Simulation summary

compound, symmetry, method, d_min(Si–first shell) [angstrom], distance from Si to its farthest first-shell neighbor [angstrom]
Rh2Ba2Si3Ge3, #5, r2SCAN, 2.394, 2.706
ordered Si0.5Ge0.25Sn0.25, #8, r2SCAN, 2.365, 2.578